Task: estimate the rev-vdW-DF2//r2SCAN+rVV10 result for the reaction NiH* + Cl* → Ni vacancy + NiHCl(g) at a top Ni atom (originally bonded to 5 Cl) on NiCl2(10-14) (1.44 nm² cell) (remark: not checked against measurements; a state may be metastable).
Answer: ΔE_des of the etch product 2.90 eV

Q: What does HSE06 give for ZrBe₂ intermetallic (#191) (remark: not checked against measurements; the lattice has imaginary phonons at 295 K in one or more functionals)?
A: The ballistic conductance per unit area across the (0001) plane is 0.911 ×10¹⁵ S/m², the ballistic conductance per unit area across the (10-10) plane is 0.656 ×10¹⁵ S/m², the ballistic conductance per unit area across the (11-20) plane is 0.671 ×10¹⁵ S/m², the ballistic conductance per unit area across the (10-11) plane is 0.827 ×10¹⁵ S/m² and the direction-averaged specific Sharvin conductance is 0.768 ×10¹⁵ S/m².

Q: What does rev-vdW-DF2 give for Pt interstitial inside the layer of free-standing monolayer 1T-PtSe₂?
A: The ground-state charge for electron chemical potential at midgap is 0.00 e.

Q: What does a collision-limit estimate on CCSD(T)//PBE0-D3(BJ) give for the gas-phase reaction Cu(acac)(N2) → Cu(acac) + N2 (acac: acetylacetonato) (remark: not checked against measurements)?
A: The maximum possible log10 k∞ at 200 °C, k∞ in s⁻¹ is 9.0, the maximum possible log10 k∞ at 300 °C, k∞ in s⁻¹ is 10.4 and the maximum possible log10 k∞ at 400 °C, k∞ in s⁻¹ is 11.3.

Task: estimate the r2SCAN-D4//ωB97X-D3(BJ) result for gaseous ZnEt(vinyl) (name: ethyl(vinyl)zinc) (remark: not checked against measurements).
Answer: vertical ionization potential 8.67 eV and adiabatic ionisation energy 8.21 eV

Task: estimate the TASK result for ZrNiGa intermetallic (#189) (remark: not checked against measurements; the lattice has imaginary phonons at 295 K in one or more functionals).
Answer: ballistic conductance per unit area across the (0001) plane 0.573 ×10¹⁵ S/m², ballistic conductance per unit area across the (10-10) plane 0.0760 ×10¹⁵ S/m², ballistic conductance per unit area across the (11-20) plane 0.0770 ×10¹⁵ S/m², ballistic conductance per unit area across the (10-11) plane 0.495 ×10¹⁵ S/m² and direction-averaged specific Sharvin conductance 0.296 ×10¹⁵ S/m²

Task: estimate the r2SCAN-D4//ωB97X-D3(BJ) result for the gas-phase dissociative ionization e⁻ + SnMe3(NMe2) → SnMe2(NMe2)⁺ + CH3 + 2 e⁻ (remark: not checked against measurements).
Answer: thermodynamic threshold energy at 0 K 8.55 eV

Q: What does r2SCAN give for interstitial O in amorphous In-Ga-Zn oxide (In:Ga:Zn = 1:4:1) (at a site where it rests at charge 0 as a peroxide ion, with O bonded to In at 2.17 Å, In at 2.23 Å, and O bonded to Ga at 1.93 Å, Ga at 2.02 Å) (remark: a learned potential made the glass; not checked against measurements, and a related check on crystals missed; a single hole may be bound too weakly; one site in one model)?
A: The trap depth Ec − Et (−/0) is 0.76 eV, the trap depth Ec − Et (2−/−) is 1.05 eV, the trap level Et − Ev (−/0) is 0.93 eV and the trap level Et − Ev (2−/−) is 0.63 eV.

Task: estimate the r2SCAN result for diffusion of interstitial H in zirconium boride ZrB₂ (#191) (highest saddle point along the three-dimensional migration path, H with 2 B in its first coordination shell) (remark: rough, from a coarse k-mesh).
Answer: defect relaxation volume 3.9 Å3

Q: What does r2SCAN+rVV10 give for Sb on Mo's site in free-standing monolayer 2H-MoSe2 (remark: such values missed their lab check)?
A: The trap level Et − Ev (0/+) is 0.05 eV, the trap depth Ec − Et (0/+) is 1.52 eV, the defect level ε(+1/0) with respect to the vacuum level is -5.53 eV, the trap level Et − Ev (−/0) is 0.82 eV, the trap depth Ec − Et (−/0) is 0.75 eV and the defect level ε(0/-1) with respect to the vacuum level is -4.76 eV.

Task: estimate the r2SCAN+rVV10 result for polar Pca2₁ ZrO₂ containing Gd on 6.25% of cation sites together with compensating O-site vacancies on 1.56% of O sites (at zero stress, single quasirandom Zr₃₀Gd₂O₆₃ supercell without domain walls, tensor axes: 1 long axis, 3 along P (P = 0 in fluorite)).
Answer: piezoelectric tensor component e33 at fixed internal coordinates 0.61 C/m², e33 (internal-strain contribution) -1.83 C/m² and C33 (clamped-ion) 421 GPa

Q: What does PBE0-D3(BJ)/SMD//B3LYP-D4 give for neutral Si–N hydrolysis of Si(NH₂)₂F-NHSiH₃ (Si3N4 cluster model) in water (microsolvated by 6 additional waters, in pure water, associative channel) (remark: this method missed its lab check; the change with temperature is unreliable; ωB97M-V's Si-N barriers are far below those from measured etch rates)?
A: The log10 of the per-bond transition state theory rate in s⁻¹ at 80 °C in pure H2O is 4.3 and the log10 of the per-bond transition state theory rate in s⁻¹ at 160 °C in pure H2O is 3.8.